Computed values

formula; space group; system; method; remark; result
SrCa5O6; C2/m; interstitial Ca; r2SCAN with HSE06 band edges; further charges may be stable; "transition level above valence band (+2/+1) 5.06 eV; transition level below conduction band (+2/+1) 0.13 eV; transition level above valence band (+1/0) 5.16 eV; transition level below conduction band (+1/0) 0.03 eV"
lanthanum nickel silicide (LaNi4Si); Cmmm, No. 65; (010) surface plane, LaSi termination above Ni; r2SCAN meta-GGA; -; work function 2.8 eV
scheelite ScVO4; -; Sc_i center; r2SCAN with HSE06 band edges; -; "transition level above valence band (+3/+2) 2.00 eV; transition level below conduction band (+3/+2) 1.98 eV; transition level above valence band (+2/+1) 2.78 eV; transition level below conduction band (+2/+1) 1.20 eV; transition level above valence band (+1/0) 2.83 eV; transition level below conduction band (+1/0) 1.15 eV"
sinoite (Si2ON2); -; Rh_Si center; r2SCAN with HSE06 band edges; -; "transition level above valence band (-2/-3) 5.12 eV; transition level below conduction band (-2/-3) 1.48 eV"
Ca-Pt-Ga compound CaPtGa; Pnma, No. 62; (001) surface plane, Ca termination above Pt; r2SCAN meta-GGA; -; surface energy 1.1 J/m²
MgZn2S3; Imm2; Eu on Zn's site; r2SCAN with HSE06 band edges; -; "transition level above valence band (+1/0) 1.08 eV; transition level below conduction band (+1/0) 2.62 eV"
RbK2TbV2O8; P-3m1, No. 164; (01-12) surface plane, O termination above KO, from the bulk band edges; HSE06 hybrid DFT; 4f levels left out; ionization potential 7.5 eV
palladium germanide (Pd21Ge8); I4_1/a, No. 88; (110) surface plane, 2 Pd termination above Pd and, on the other side, Pd termination above Ge; r2SCAN meta-GGA; -; "mean surface energy 1.48 J/m²; mean tensile surface stress averaged over directions 1.8 N/m"